Formula; Symmetry; Case; Method; Theoretical bandgap energy [eV]
AlSeI; C2/m; -; DFT-LDA; 1.70
monoclinic Ti2ZrHfSi2; Cm; -; HSE06 hybrid DFT; 0.00
rhombohedral BTe; R-3m; -; PBE0; 2.77
tetragonal IrFe4; I4/m; under uniaxial strain of +3% in the [110] direction, other dimensions fixed; HSE06 hybrid DFT; 0.00
hexagonal Ni2Ta; P6/mmm; -; HISS; 0.00
tetragonal Sc2Sr3O5S; P4/mmm; (001) in-plane biaxial strain of +2.25%; M08-HX; 6.69
rhombohedral PdCoGe4; R-3m; -3% equibiaxial strain in (0001), other strain components zero; HSE06 hybrid DFT; 0.00
Ba2SrTi3O9; P3m1; -; DSH; 4.69